Relaxed structures from a DFT study of these cases:
- Cu on Ga's site with added H near the interface of amorphous SiO2 on amorphous InGaZnO4
- Cu on Ga's site near the interface of amorphous SiO2 on amorphous InGaZnO4

They can include metastable forms and reference structures, such as a clean host or a free molecule. Learned potentials proposed many of the starting structures, and made any amorphous part.

A periodic cell (CuGa19In20O150Si35Zn20, net moment 2 μB), relaxed in r2SCAN:
245
Lattice="11 0 0 0 11 0 0 0 26.3236" pbc="T T T"
Si 9.324 10.092 0.105
O 4.755 10.302 0.079
O 7.63 9.978 0.171
O 9.764 0.565 0.445
O 6.729 1.905 0.404
O 1.557 7.485 0.517
Zn 8.845 2.164 0.632
O 4.65 3.764 0.577
Zn 0.462 5.792 0.594
Ga 6.292 0.17 0.73
O 2.175 2.521 0.735
O 2.099 10.442 0.814
In 5.418 5.809 0.933
O 9.556 6.035 0.997
O 6.659 7.479 1.159
O 10.011 9.05 1.173
In 8.652 7.581 1.915
Ga 0.933 8.737 1.901
Zn 3.014 3.894 1.988
In 1.911 1.022 2.202
O 9.052 3.25 2.204
O 1.079 4.752 2.206
O 6.082 10.804 2.494
O 4.321 5.419 2.686
Zn 4.643 9.396 2.685
O 2.723 8.472 2.825
Ga 10.7 3.635 2.874
O 10.972 7.493 3.087
O 0.749 10.262 3.147
O 6.021 2.862 3.166
O 0.463 2.035 3.325
O 3.533 10.948 3.313
Zn 7.878 2.509 3.513
O 3.161 2.552 3.453
Zn 3.683 7.012 3.739
O 8.184 8.564 3.685
Ga 5.579 4.528 3.791
O 7.038 5.649 3.923
Zn 0.818 5.93 3.919
Zn 7.429 10.308 3.865
In 5.051 1.227 4.012
Ga 2.273 9.859 4.143
O 5.154 8.239 4.23
O 8.58 0.839 4.251
O 10.374 4.557 4.506
In 10.67 0.626 4.661
In 9.99 8.198 4.801
O 2.444 6.16 4.946
Zn 6.854 7.43 4.862
Ga 2.584 2.231 5.187
O 6.179 10.906 5.272
O 1.782 0.578 5.401
In 8.41 4.958 5.404
O 4.795 4.591 5.455
O 7.32 3.155 5.572
O 2.692 9.036 5.696
O 10.562 9.869 5.781
O 4.284 1.908 5.939
O 8.631 6.975 5.867
Zn 5.046 9.352 5.942
O 0.247 7.026 6.106
O 10.153 1.88 6.309
O 1.883 3.593 6.255
Zn 10.896 3.68 6.319
Ga 3.182 4.984 6.283
In 7.965 1.242 6.373
Ga 1.962 7.543 6.505
Ga 5.652 3.495 6.74
O 6.219 7.953 6.88
O 9.485 4.783 7.293
In 2.04 10.509 7.258
O 3.201 6.454 7.41
Ga 10.042 6.637 7.501
O 8.138 10.503 7.528
O 6.176 1.828 7.611
O 4.266 10.144 7.574
Ga 4.552 0.96 7.7
O 6.588 4.916 7.653
Zn 10.03 9.863 7.658
O 4.023 3.95 7.916
Ga 7.523 8.78 7.893
Zn 5.369 6.574 8.072
O 1.627 8.619 8.159
O 2.794 1.288 8.254
Zn 10.429 1.695 8.336
O 9.248 8.132 8.28
O 0.357 0.005 8.447
O 8.546 2.228 8.435
Ga 2.463 3.068 8.522
Ga 7.967 4.044 8.623
O 0.425 6.144 8.739
O 0.622 3.264 8.79
Ga 6.913 1.412 9.389
In 2.289 7.002 9.408
O 4.414 7.584 9.491
O 6.872 9.007 9.614
O 5.109 0.672 9.68
Ga 10.784 4.698 9.659
In 4.804 9.572 9.755
O 6.7 3.23 9.914
Zn 4.953 4.157 9.933
O 8.954 4.974 9.896
Zn 0.965 9.687 9.983
O 3.246 3.076 10.297
O 3.319 5.642 10.643
O 6.1 5.775 10.586
O 2.883 10.124 10.718
O 10.333 10.351 10.811
O 7.724 0.663 10.872
In 8.41 9.586 10.873
In 3.198 1.131 10.95
O 1.382 8.051 11.097
Cu 7.867 5.889 11.216
O 0.512 4.981 11.331
O 9.765 2.548 11.391
Ga 4.705 6.691 11.364
Zn 2.33 4.252 11.549
O 9.022 7.295 11.619
Ga 10.574 0.924 11.777
In 7.731 2.676 11.79
O 1.288 1.607 11.908
O 4.742 8.474 12.038
O 5.698 2.491 12.335
In 0.145 6.91 12.336
Zn 10.527 3.866 12.612
O 7.593 4.652 12.611
In 2.681 8.944 12.729
O 7.566 9.429 12.78
O 3.598 1.083 13.045
O 4.505 5.704 13.119
O 9.909 0.065 13.35
O 2.143 6.878 13.418
Si 5.102 1.514 13.524
O 2.393 4.164 13.485
Zn 8.497 7.849 13.513
Ga 5.75 9.175 13.513
O 5.931 0.109 13.626
Zn 7.903 0.204 13.584
O 10.216 5.519 13.65
O 10.379 8.401 13.666
O 1.344 10.184 13.741
In 5.9 4.213 13.888
Si 3.05 5.619 13.926
In 1.874 2.006 13.955
O 8.192 2.096 13.969
O 10.829 2.67 14.111
Si 10.803 9.9 14.108
O 6.637 7.739 14.386
O 4.068 9.21 14.499
O 5.085 2.506 14.773
Si 9.435 2.537 14.944
Si 9.738 5.447 15.191
O 8.636 6.641 15.42
O 9.06 4.017 15.506
O 6.335 5.287 15.526
O 3.36 5.65 15.514
Si 6.982 6.718 15.617
O 10.327 10.039 15.666
O 2.1 2.02 15.933
O 0.015 5.658 16.143
Si 4.035 9.691 16.067
O 9.678 1.546 16.193
O 5.358 10.596 16.266
O 2.72 10.518 16.484
O 7.87 10.745 16.497
Si 9.472 0.005 16.636
Si 3.557 5.112 17.032
O 6.618 7.396 17.036
Si 2.454 1.01 17.108
O 4.38 3.745 17.06
O 4.193 8.459 17.09
Si 6.484 0.184 17.243
O 6.298 1.786 17.384
Si 0.551 5.491 17.645
O 2.066 4.926 17.662
Si 4.947 2.525 17.926
Si 5.23 7.499 17.871
O 3.771 1.415 17.984
O 4.42 6.113 17.98
O 1.249 0.963 18.185
O 9.928 10.755 18.158
O 0.534 6.982 18.287
O 10.561 4.531 18.502
O 6.413 10.546 18.733
Si 10.915 0.706 19.026
O 10.056 2.053 19.298
O 5.708 8.079 19.318
O 5.335 3.08 19.408
O 2.571 8.088 19.609
Si 1.121 7.37 19.727
Si 10.328 3.561 19.773
Si 5.83 9.604 19.899
O 4.303 9.954 20.336
O 0.299 0.022 20.429
O 3.116 4.024 20.434
O 0.133 8.391 20.499
O 1.304 6.021 20.587
O 0.65 3.5 20.692
Si 4.697 3.846 20.66
O 9.107 4.104 20.715
O 5.276 5.352 20.862
Si 3.305 8.806 20.871
Si 1.764 4.57 21.099
Si 0.59 9.72 21.321
O 6.69 9.766 21.253
O 4.042 7.642 21.744
O 2.153 9.549 21.727
O 4.954 3.005 22.018
Si 5.018 6.395 22.069
Si 8.817 3.954 22.299
O 6.481 6.955 22.427
O 7.533 3.02 22.552
O 1.923 4.706 22.696
O 10.795 9.846 22.7
Si 6.719 10.354 22.781
O 6.046 0.824 22.876
O 8.899 8.034 22.857
Si 6.092 2.423 22.999
O 10.155 3.412 23.025
O 8.535 5.4 23.046
O 8.298 10.595 23.106
Si 7.851 6.878 23.235
O 4.382 5.551 23.329
Si 9.418 9.481 23.412
O 6.054 9.356 23.844
Si 2.929 5.056 23.896
O 5.758 2.883 24.522
Si 10.576 3.432 24.595
O 2.374 6.349 24.721
O 0.748 2.347 24.835
O 2.978 3.698 24.795
O 7.577 6.928 24.843
O 9.704 9.44 24.994
O 3.004 0.926 25.137
O 2.842 9.088 25.083
O 10.916 4.926 25.181
Si 2.258 2.373 25.44
O 9.145 3.168 25.352
In 8.714 5.269 25.638
In 6.189 8.458 25.649
Si 2.76 7.574 25.71
Si 3.158 10.477 25.906
Si 5.948 3.219 26.092
O 4.314 7.282 26.195
O 6.881 4.557 26.307

A periodic cell (CuGa19In20O150Si35Zn20, charge +1, net moment 1 μB), relaxed in r2SCAN:
245
Lattice="11 0 0 0 11 0 0 0 26.3236" pbc="T T T"
Si 9.342 10.109 0.093
O 7.645 9.98 0.162
O 4.728 10.286 0.168
O 6.726 1.904 0.406
O 9.767 0.57 0.498
O 1.574 7.469 0.534
Zn 8.839 2.169 0.638
O 4.653 3.763 0.598
Zn 0.472 5.788 0.595
Ga 6.302 0.165 0.735
O 2.164 2.508 0.758
O 2.057 10.413 0.832
In 5.435 5.808 0.947
O 9.569 6.02 1.028
O 10.034 9.043 1.139
O 6.682 7.479 1.171
In 8.68 7.595 1.917
Ga 0.943 8.764 1.878
Zn 3.032 3.889 1.984
In 1.891 1.018 2.216
O 9.078 3.242 2.223
O 1.095 4.751 2.219
O 6.099 10.829 2.51
Zn 4.636 9.422 2.641
O 4.336 5.429 2.7
O 2.721 8.484 2.828
Ga 10.719 3.639 2.895
O 10.976 7.518 3.091
O 6.049 2.877 3.197
O 0.745 10.278 3.171
O 3.526 10.962 3.316
O 0.502 2.06 3.396
Zn 7.897 2.493 3.511
O 3.197 2.571 3.471
Zn 3.698 7.03 3.727
O 8.201 8.574 3.697
Ga 5.589 4.542 3.805
O 7.05 5.663 3.94
Zn 0.835 5.95 3.887
Zn 7.43 10.316 3.878
In 5.051 1.242 4.007
Ga 2.278 9.856 4.144
O 5.161 8.273 4.209
O 8.589 0.842 4.28
O 10.39 4.572 4.526
In 10.676 0.631 4.698
Zn 6.856 7.448 4.843
In 10.002 8.204 4.815
O 2.447 6.184 4.944
Ga 2.59 2.247 5.186
O 6.179 10.937 5.293
O 1.797 0.599 5.434
In 8.429 4.971 5.396
O 4.808 4.62 5.473
O 7.319 3.179 5.629
O 2.72 9.05 5.706
O 10.614 9.861 5.804
O 8.639 6.989 5.902
Zn 5.038 9.371 5.925
O 4.297 1.931 5.966
O 0.248 7.026 6.133
O 10.125 1.899 6.338
O 1.895 3.598 6.285
Zn 10.897 3.691 6.333
Ga 3.182 5.003 6.269
In 7.936 1.246 6.39
Ga 1.964 7.556 6.492
Ga 5.656 3.503 6.747
O 6.212 7.967 6.857
O 9.453 4.781 7.32
In 2.068 10.52 7.264
O 3.202 6.465 7.41
Ga 10.032 6.642 7.52
O 8.174 10.493 7.492
O 4.289 10.167 7.591
Ga 4.583 0.979 7.698
O 6.189 1.858 7.684
O 6.549 4.911 7.734
Zn 10.057 9.864 7.672
O 4.021 3.967 7.923
Ga 7.53 8.79 7.852
Zn 5.339 6.609 8.035
O 1.627 8.627 8.162
O 2.836 1.29 8.33
Zn 10.425 1.697 8.331
O 9.241 8.139 8.328
O 0.39 0.029 8.44
O 8.539 2.216 8.533
Ga 2.457 3.089 8.501
Ga 7.972 4.044 8.623
O 0.619 3.265 8.78
O 0.396 6.137 8.769
In 2.27 6.994 9.397
Ga 6.924 1.432 9.511
O 4.406 7.608 9.482
O 6.874 9.043 9.576
Ga 10.787 4.671 9.699
O 5.157 0.667 9.757
Zn 4.947 4.225 9.833
In 4.815 9.584 9.759
O 8.947 4.942 9.938
O 6.683 3.25 10.01
Zn 0.971 9.666 9.951
O 3.247 3.092 10.292
O 3.356 5.646 10.597
O 6.11 5.828 10.578
O 2.879 10.102 10.705
O 10.282 10.317 10.691
In 3.133 1.123 10.816
In 8.464 9.384 10.829
O 7.789 0.754 11.053
O 1.384 8.055 11.101
Cu 7.864 5.962 11.153
O 0.584 4.994 11.322
Ga 4.696 6.739 11.323
O 9.892 2.642 11.377
Ga 10.487 0.908 11.623
Zn 2.43 4.27 11.576
O 9.06 7.321 11.596
O 1.249 1.449 11.839
In 7.881 2.876 11.794
O 4.739 8.496 12.037
In 0.168 6.887 12.332
O 5.745 2.607 12.482
O 7.599 4.804 12.621
Zn 10.859 3.811 12.704
In 2.677 8.965 12.714
O 7.526 9.367 12.709
O 3.61 1.069 12.936
O 4.464 5.777 13.1
O 9.896 0.054 13.235
Zn 7.875 0.269 13.174
Si 5.076 1.455 13.471
O 2.321 4.255 13.476
O 2.128 6.966 13.459
Zn 8.504 7.859 13.537
Ga 5.75 9.159 13.522
O 5.937 0.107 13.605
O 10.275 5.483 13.636
O 10.397 8.413 13.625
In 5.906 4.402 13.819
O 1.316 10.255 13.795
In 1.724 1.498 13.913
O 8.211 2.109 13.861
Si 3.006 5.668 13.931
Si 10.739 9.92 14.073
O 10.871 2.561 14.166
O 6.64 7.772 14.456
O 4.043 9.247 14.49
O 5.117 2.576 14.661
Si 9.411 2.501 14.903
Si 9.763 5.417 15.164
O 9.059 3.994 15.44
O 8.659 6.626 15.368
O 6.348 5.294 15.538
O 3.386 5.673 15.507
O 10.23 10.053 15.607
Si 7.018 6.723 15.654
O 2.382 1.856 15.762
O 0.013 5.613 16.148
Si 4.03 9.645 16.088
O 9.549 1.524 16.173
O 5.302 10.624 16.267
O 2.701 10.401 16.602
O 7.812 10.671 16.596
Si 9.396 10.983 16.636
O 4.379 3.701 16.989
Si 3.571 5.092 17.012
O 4.276 8.378 17.038
Si 2.492 0.96 17.082
O 6.696 7.327 17.111
Si 6.429 0.166 17.281
O 6.261 1.777 17.376
O 2.082 4.892 17.637
Si 0.558 5.442 17.649
Si 4.923 2.522 17.94
Si 5.274 7.442 17.897
O 1.18 1.088 18.009
O 3.747 1.409 18.02
O 4.456 6.054 17.982
O 9.954 10.734 18.122
O 0.527 6.93 18.292
O 10.588 4.463 18.502
O 6.301 10.557 18.774
Si 10.944 0.706 18.96
O 10.054 2.007 19.328
O 5.691 8.061 19.341
O 5.305 3.121 19.396
O 2.543 8.012 19.648
Si 1.071 7.333 19.745
Si 10.343 3.518 19.793
Si 5.765 9.585 19.939
O 0.471 10.989 20.298
O 3.117 4.107 20.439
O 4.234 9.903 20.371
O 0.081 8.388 20.468
O 1.198 5.996 20.637
O 0.672 3.452 20.707
Si 4.691 3.877 20.67
O 9.12 4.077 20.719
O 5.323 5.356 20.892
Si 3.26 8.739 20.915
Si 1.742 4.564 21.127
Si 0.575 9.716 21.273
O 6.629 9.757 21.287
O 4.026 7.599 21.786
O 2.097 9.455 21.777
O 4.932 3.008 22.011
Si 5.032 6.379 22.112
Si 8.812 3.95 22.303
O 6.476 6.975 22.487
O 7.513 3.032 22.558
O 10.701 9.96 22.585
O 1.924 4.683 22.722
Si 6.655 10.36 22.811
O 5.996 0.836 22.879
O 8.903 8.06 22.865
Si 6.069 2.434 23.001
O 10.144 3.401 23.036
O 8.547 5.409 23.028
O 8.227 10.604 23.144
Si 7.875 6.885 23.245
O 4.395 5.513 23.356
Si 9.395 9.529 23.389
Si 2.936 5.029 23.917
O 5.978 9.384 23.888
O 5.741 2.891 24.527
Si 10.571 3.424 24.604
O 2.389 6.325 24.741
O 2.976 3.672 24.819
O 0.738 2.333 24.853
O 7.623 6.937 24.86
O 9.749 9.515 24.962
O 2.848 9.071 25.107
O 2.994 0.903 25.176
O 10.916 4.917 25.192
O 9.138 3.167 25.362
Si 2.247 2.352 25.46
In 8.723 5.266 25.662
Si 2.775 7.554 25.725
In 6.207 8.442 25.656
Si 3.144 10.454 25.94
Si 5.942 3.218 26.095
O 4.33 7.272 26.21
O 6.88 4.555 26.311

A periodic cell (CuGa19In20O150Si35Zn20, charge -1, net moment 1 μB), relaxed in r2SCAN:
245
Lattice="11 0 0 0 11 0 0 0 26.3236" pbc="T T T"
O 6.871 4.556 -0.001
Si 9.308 10.086 0.086
O 4.753 10.317 0.062
O 7.615 9.984 0.159
O 9.752 0.567 0.371
O 6.711 1.903 0.402
O 1.553 7.5 0.525
Zn 8.835 2.154 0.627
O 4.632 3.776 0.571
Zn 0.471 5.799 0.564
Ga 6.278 0.17 0.748
O 2.169 2.522 0.725
O 2.107 10.453 0.83
In 5.415 5.813 0.959
O 9.572 6.055 0.979
O 6.674 7.469 1.142
O 9.999 9.067 1.169
In 8.663 7.576 1.93
Ga 0.928 8.746 1.922
Zn 3.007 3.9 1.997
In 1.936 1.036 2.216
O 9.032 3.29 2.151
O 1.086 4.767 2.166
O 6.078 10.787 2.508
O 4.313 5.424 2.695
Zn 4.65 9.393 2.747
Ga 10.688 3.657 2.823
O 2.721 8.482 2.84
O 5.982 2.857 3.145
O 10.939 7.526 3.095
O 0.418 2.033 3.244
O 0.738 10.257 3.175
O 3.136 2.529 3.43
O 3.549 10.947 3.354
Zn 7.863 2.586 3.497
O 8.146 8.557 3.667
Ga 5.582 4.526 3.803
Zn 3.677 7.013 3.767
O 7.029 5.669 3.901
Zn 0.813 5.957 3.885
Zn 7.476 10.329 3.857
In 5.084 1.216 4.069
O 8.556 0.903 4.19
Ga 2.273 9.874 4.166
O 5.141 8.237 4.29
O 10.352 4.621 4.414
In 10.641 0.658 4.625
In 9.942 8.246 4.813
O 2.414 6.181 4.935
Zn 6.845 7.429 4.908
Ga 2.574 2.206 5.176
O 6.259 10.887 5.312
O 1.723 0.562 5.408
In 8.405 4.98 5.406
O 7.338 3.182 5.502
O 4.791 4.588 5.45
O 2.638 9.053 5.724
O 10.102 10.01 5.787
O 4.229 1.809 5.945
O 8.602 6.992 5.871
Zn 5.097 9.331 6.003
O 1.85 3.612 6.113
O 0.196 7.144 6.117
O 10.156 1.964 6.218
Zn 10.918 3.76 6.203
In 7.983 1.267 6.35
Ga 3.153 4.983 6.283
Ga 1.919 7.563 6.525
Ga 5.649 3.55 6.784
O 6.247 7.956 6.968
O 9.559 4.812 7.219
In 2.14 10.559 7.298
O 3.008 6.413 7.437
Ga 10.011 6.679 7.512
O 6.221 1.915 7.555
O 4.286 10.155 7.574
O 6.691 4.901 7.651
Zn 9.993 9.991 7.74
Ga 4.677 0.952 7.773
O 3.993 3.978 7.801
O 7.966 10.691 7.886
Ga 7.496 8.845 7.974
Zn 10.577 1.826 8.211
O 1.633 8.686 8.205
O 9.245 8.236 8.253
O 0.41 0.104 8.357
O 2.922 1.307 8.426
O 8.668 2.191 8.376
Zn 5.627 6.445 8.381
Ga 2.595 3.124 8.616
Ga 8.027 3.967 8.631
O 0.759 3.332 8.811
O 0.347 6.241 8.789
Ga 7.207 1.166 9.351
In 2.272 7.005 9.403
O 4.428 7.537 9.478
O 5.354 0.556 9.626
Ga 10.777 4.722 9.645
O 6.904 8.819 9.727
In 4.867 9.509 9.823
O 6.863 3.033 9.883
O 8.973 4.918 9.856
Zn 1.017 9.641 9.944
O 3.365 3.095 10.389
Zn 5.205 3.776 10.529
O 6.005 5.617 10.54
O 2.946 10.089 10.697
O 10.36 10.293 10.659
O 3.158 5.742 10.762
In 3.11 1.098 10.882
In 8.535 9.334 10.917
O 7.926 0.585 11.008
O 1.387 8.074 11.143
O 9.831 2.571 11.336
O 0.502 4.975 11.329
Cu 7.739 5.972 11.251
Ga 4.665 6.626 11.348
Ga 10.512 0.878 11.627
Zn 2.308 4.254 11.574
O 9.058 7.298 11.666
O 1.248 1.535 11.831
In 7.827 2.786 11.771
O 4.743 8.414 12.044
O 5.697 2.55 12.207
In 0.139 6.89 12.327
Zn 10.576 3.846 12.615
O 7.586 4.685 12.676
In 2.676 8.893 12.746
O 7.552 9.352 12.782
O 3.587 1.171 12.966
O 4.504 5.637 13.129
O 9.922 0.026 13.225
Zn 7.875 0.241 13.188
Si 5.11 1.557 13.407
O 5.897 0.128 13.455
O 2.354 4.128 13.506
O 2.143 6.852 13.457
Ga 5.764 9.166 13.494
Zn 8.525 7.828 13.572
O 10.238 5.495 13.658
O 10.43 8.399 13.687
O 1.368 10.231 13.742
In 1.817 1.895 13.902
O 8.188 2.061 13.895
Si 3.042 5.573 13.927
In 5.989 4.259 13.961
O 10.815 2.631 14.114
Si 10.812 9.921 14.061
O 6.621 7.768 14.476
O 4.071 9.225 14.481
O 5.179 2.506 14.689
Si 9.395 2.505 14.902
Si 9.726 5.41 15.178
O 8.642 6.624 15.426
O 9.013 3.989 15.461
O 3.359 5.628 15.518
O 6.311 5.323 15.633
O 10.316 10.092 15.611
Si 6.992 6.741 15.679
O 2.147 1.961 15.875
Si 4.051 9.682 16.051
O 9.6 1.552 16.188
O 10.996 5.588 16.15
O 5.355 10.62 16.227
O 2.725 10.47 16.517
Si 9.448 0.002 16.614
O 7.861 10.69 16.568
Si 3.567 5.101 17.029
Si 2.467 0.986 17.083
O 4.385 3.727 17.054
O 6.678 7.396 17.126
O 4.247 8.447 17.065
Si 6.468 0.172 17.241
O 6.303 1.779 17.39
Si 0.553 5.452 17.641
O 2.076 4.91 17.671
Si 4.947 2.51 17.924
Si 5.249 7.487 17.889
O 3.775 1.398 17.973
O 4.425 6.105 17.983
O 9.963 10.737 18.121
O 1.256 0.994 18.158
O 0.517 6.951 18.273
O 10.573 4.494 18.513
O 6.33 10.543 18.735
Si 10.934 0.688 18.996
O 10.06 2.018 19.309
O 5.318 3.063 19.413
O 5.663 8.073 19.356
O 2.541 8.075 19.604
Si 1.093 7.348 19.713
Si 10.327 3.527 19.78
Si 5.779 9.605 19.913
O 3.101 4.014 20.444
O 4.255 9.944 20.37
O 0.334 10.988 20.39
O 0.097 8.364 20.485
O 1.279 6.003 20.579
O 0.64 3.479 20.715
Si 4.681 3.828 20.665
O 9.091 4.067 20.703
O 5.267 5.33 20.867
Si 3.27 8.775 20.879
Si 1.747 4.561 21.106
Si 0.563 9.692 21.305
O 6.654 9.784 21.256
O 4.008 7.609 21.743
O 2.111 9.491 21.749
O 4.934 2.988 22.023
Si 5.003 6.378 22.069
Si 8.796 3.936 22.287
O 6.46 6.953 22.416
O 7.513 3.001 22.545
O 1.909 4.724 22.7
O 10.746 9.855 22.667
O 8.874 8.025 22.833
Si 6.685 10.347 22.793
O 6.015 0.817 22.909
Si 6.072 2.417 23.011
O 10.134 3.4 23.016
O 8.513 5.39 23.007
O 8.264 10.585 23.117
Si 7.833 6.863 23.219
O 4.374 5.54 23.335
Si 9.386 9.468 23.401
O 6.024 9.332 23.84
Si 2.918 5.057 23.903
O 5.749 2.899 24.526
Si 10.557 3.434 24.586
O 2.373 6.349 24.736
O 0.732 2.351 24.825
O 2.964 3.691 24.784
O 7.567 6.911 24.827
O 9.682 9.405 24.98
O 2.982 0.923 25.126
O 2.834 9.093 25.092
O 10.901 4.931 25.158
O 9.127 3.174 25.344
Si 2.241 2.37 25.437
In 8.699 5.267 25.655
Si 2.759 7.582 25.724
In 6.185 8.455 25.655
Si 3.153 10.484 25.912
Si 5.934 3.223 26.102
O 4.311 7.286 26.205

A periodic cell (CuGa19In20O150Si35Zn20, charge -2), relaxed in r2SCAN:
245
Lattice="11 0 0 0 11 0 0 0 26.3236" pbc="T T T"
O 6.887 4.519 0.03
Si 9.282 10.022 0.093
O 4.728 10.29 0.068
O 7.593 9.946 0.155
O 9.739 0.514 0.277
O 6.707 1.865 0.327
O 4.621 3.752 0.518
O 1.547 7.473 0.524
Zn 8.847 2.104 0.601
Zn 0.491 5.76 0.597
Ga 6.264 0.149 0.713
O 2.152 2.505 0.705
O 2.067 10.443 0.793
In 5.421 5.776 0.954
O 9.597 6.005 1.02
O 6.735 7.392 1.142
O 9.975 9.042 1.202
Ga 0.91 8.712 1.949
Zn 2.987 3.888 1.996
In 8.715 7.51 2.026
O 9.048 3.197 2.14
In 1.907 1.018 2.203
O 1.095 4.748 2.192
O 6.107 10.785 2.47
O 4.335 5.375 2.682
Zn 4.665 9.383 2.709
Ga 10.681 3.639 2.842
O 2.667 8.45 2.838
O 6.041 2.848 3.068
O 10.893 7.509 3.12
O 0.747 10.254 3.152
O 3.544 10.923 3.248
O 0.415 2.013 3.263
O 3.149 2.516 3.403
Zn 7.931 2.477 3.532
Zn 3.663 6.979 3.703
O 8.17 8.537 3.734
Ga 5.641 4.494 3.773
In 5.077 1.218 3.943
Zn 7.401 10.275 3.922
O 7.104 5.601 3.963
Zn 0.753 5.961 4.004
O 5.16 8.16 4.141
Ga 2.288 9.879 4.154
O 8.599 0.75 4.263
O 10.318 4.6 4.412
In 10.685 0.597 4.659
O 2.456 6.175 4.948
Zn 6.821 7.362 4.862
In 9.96 8.287 4.886
Ga 2.656 2.235 5.186
O 6.053 10.81 5.221
O 1.847 0.574 5.344
O 7.391 3.007 5.407
O 4.872 4.621 5.439
In 8.301 4.906 5.655
O 2.81 9.032 5.679
O 4.384 1.957 5.842
O 8.61 6.995 5.922
Zn 4.955 9.306 5.921
O 10.757 9.871 5.878
O 0.258 7.028 6.043
O 1.956 3.647 6.15
Zn 10.997 3.782 6.116
O 10.22 1.969 6.187
Ga 3.265 5.029 6.283
In 7.995 1.213 6.458
Ga 1.967 7.566 6.496
Ga 5.699 3.405 6.657
O 6.089 7.865 6.839
O 8.266 10.288 7.149
O 9.745 4.795 7.233
In 2.081 10.523 7.245
O 3.193 6.484 7.442
Ga 10.008 6.665 7.437
O 6.933 4.617 7.454
O 6.246 1.849 7.592
O 4.287 10.175 7.629
Ga 4.662 0.981 7.696
Ga 7.47 8.738 7.735
O 4.083 3.992 7.868
Zn 10.091 9.817 7.861
O 2.866 1.383 7.992
O 1.508 8.649 8.044
Zn 10.718 1.808 8.064
Zn 5.107 6.911 8.276
O 9.126 8.05 8.335
O 0.483 0.103 8.475
O 8.776 2.054 8.463
Ga 2.556 3.082 8.514
O 0.75 3.322 8.744
Ga 7.845 3.675 8.768
O 0.322 6.261 8.756
Ga 10.736 4.698 9.449
O 6.67 9.044 9.395
In 2.028 7.167 9.489
O 4.002 7.847 9.619
O 4.846 0.768 9.773
Zn 4.829 4.26 9.786
In 4.69 9.708 9.83
O 8.951 4.647 9.875
O 6.499 3.279 9.985
Zn 9.052 0.949 10.06
O 5.722 5.993 10.065
O 9.834 10.165 10.14
Zn 0.784 9.939 10.183
O 3.198 3.155 10.297
Ga 6.234 1.64 10.649
In 8.289 8.942 10.718
O 2.969 5.778 10.775
Cu 7.427 6.296 10.844
O 2.692 10.323 10.909
O 7.492 0.455 11.07
O 1.167 8.227 11.178
In 3.204 1.286 11.266
O 9.719 2.303 11.329
O 0.221 4.917 11.281
Ga 4.495 6.741 11.296
Zn 2.025 4.195 11.549
O 9.002 7.101 11.591
In 9.202 4.205 11.999
O 5.16 2.062 12.112
O 4.669 8.519 12.063
O 1.442 2.008 12.167
In 0.124 6.821 12.346
Ga 10.73 1.47 12.551
O 7.388 4.884 12.551
O 7.497 9.281 12.655
In 2.64 9.007 12.775
Zn 7.884 0.267 13.014
O 9.972 10.854 13.018
O 4.537 5.767 13.07
O 2.132 6.928 13.424
Zn 8.4 7.69 13.423
O 3.442 0.907 13.546
O 2.424 4.268 13.523
Ga 5.77 9.119 13.52
O 5.942 0.035 13.648
Si 5.009 1.357 13.609
O 10.108 5.401 13.636
O 10.28 8.26 13.687
In 6.031 4.261 13.87
Si 3.106 5.712 13.899
O 1.274 10.05 13.875
O 8.242 1.938 13.985
Si 10.712 9.776 14.037
O 10.806 2.42 14.18
In 2.022 2.329 14.252
O 6.676 7.737 14.482
O 5.22 2.56 14.639
O 4.082 9.159 14.567
Si 9.37 2.412 15.008
Si 9.709 5.353 15.196
O 9.053 3.917 15.53
O 3.409 5.728 15.502
O 10.125 10.046 15.536
O 6.273 5.299 15.598
O 8.637 6.53 15.552
Si 6.995 6.697 15.695
O 0.043 5.55 16.09
Si 4.037 9.718 16.092
O 1.998 2.133 16.23
O 9.613 1.514 16.334
O 5.329 10.668 16.296
O 2.733 10.576 16.519
O 7.835 10.666 16.707
Si 9.42 10.946 16.657
O 4.38 3.751 17.022
Si 3.6 5.152 17.002
O 6.641 7.403 17.111
O 4.212 8.524 17.17
Si 6.445 0.206 17.308
Si 2.475 1.014 17.254
O 6.319 1.823 17.39
O 2.108 4.96 17.637
Si 0.567 5.437 17.6
Si 4.976 2.569 17.926
Si 5.242 7.526 17.91
O 4.438 6.131 17.993
O 3.827 1.439 18.062
O 10.053 10.627 18.111
O 0.475 6.925 18.261
O 1.366 0.839 18.416
O 10.617 4.435 18.459
O 6.278 10.621 18.816
Si 10.926 0.601 19.06
O 10.072 1.964 19.263
O 5.375 3.159 19.386
O 5.691 8.095 19.374
O 2.504 8.052 19.604
Si 10.355 3.473 19.729
Si 1.062 7.31 19.703
Si 5.756 9.621 19.954
O 3.118 3.994 20.447
O 4.22 9.926 20.387
O 1.264 5.951 20.541
O 0.069 8.305 20.507
O 0.147 10.935 20.509
O 9.121 4.019 20.648
O 0.663 3.422 20.675
Si 4.704 3.846 20.661
O 5.261 5.353 20.873
Si 3.229 8.758 20.877
Si 1.747 4.522 21.09
O 6.626 9.779 21.299
Si 0.507 9.626 21.356
O 3.96 7.594 21.749
O 2.075 9.484 21.737
O 4.975 2.964 21.986
Si 4.97 6.38 22.084
Si 8.811 3.903 22.233
O 6.411 6.97 22.45
O 7.553 2.931 22.485
O 1.889 4.713 22.683
O 8.838 7.976 22.812
O 10.761 9.728 22.761
Si 6.689 10.328 22.838
O 8.468 5.355 22.901
O 6.028 0.802 22.955
Si 6.105 2.405 22.993
O 10.149 3.41 22.991
O 8.278 10.539 23.141
Si 7.808 6.808 23.202
O 4.348 5.512 23.325
Si 9.362 9.385 23.438
Si 2.895 5.03 23.898
O 6.029 9.318 23.886
O 5.787 2.952 24.481
Si 10.551 3.422 24.569
O 2.371 6.32 24.742
O 0.719 2.33 24.801
O 2.949 3.653 24.751
O 7.57 6.829 24.812
O 9.62 9.263 25.015
O 2.974 0.897 25.102
O 2.832 9.059 25.083
O 10.898 4.912 25.161
O 9.119 3.153 25.317
Si 2.227 2.339 25.421
In 8.71 5.239 25.707
Si 2.757 7.556 25.732
In 6.217 8.399 25.681
Si 3.135 10.459 25.903
Si 5.939 3.206 26.077
O 4.314 7.262 26.214
